{"compound": "rhombohedral tantalum gallium silicide Ta2GaSi", "space_group": "R3m, rhombohedral", "method": "r2SCAN+rVV10", "DOS within ~0.2 eV of E_F [states/eV per atom]": 0.620, "average electron speed at the Fermi level [10⁵ m/s]": 3.807}
{"compound": "rhombohedral palladium oxide Pd3O8", "space_group": "R-3, rhombohedral", "method": "SevenNet-l3i5 (machine-learned potential)", "remark": "without LO-TO splitting", "highest phonon wavenumber at q = 0 (without LO–TO splitting) [cm^-1]": 867}
{"compound": "tetragonal beryllium copper bromide BeCu2Br4", "space_group": "I-42m, tetragonal", "method": "PBEsol+D3(BJ)", "harmonic average of the effective mass of holes over crystal directions [mₑ]": 1.143}
{"compound": "tetragonal HfPd2Mn intermetallic", "space_group": "I4/mmm, tetragonal", "method": "DFT-r2SCAN", "total magnetic moment per atom [μ_B/atom]": 1.02}
{"compound": "BaMg2As2", "space_group": "I4/mmm", "method": "DFT-r2SCAN", "volume per atom [Å³ per atom]": 25.8}
{"compound": "cubic mercury magnesium telluride HgMg3Te4", "space_group": "P-43m, cubic", "method": "LAK", "formation energy per atom [eV/atom]": -0.73}
{"compound": "tetragonal Nb5Mo3 intermetallic", "space_group": "P4/mmm, tetragonal", "system": "3 GPa", "method": "DFT-HSE06", "remark": "without LO-TO splitting", "highest phonon wavenumber at q = 0 (without LO–TO splitting) [cm^-1]": 263}
{"compound": "tetragonal NbCo2Cu intermetallic", "space_group": "P4/mmm, tetragonal", "method": "SevenNet-0 (machine-learned potential)", "remark": "doubtful: it relaxed to a cell whose proportions differ from the given one's by over 8%; without LO-TO splitting", "highest phonon wavenumber at q = 0 (without LO–TO splitting) [cm^-1]": 217}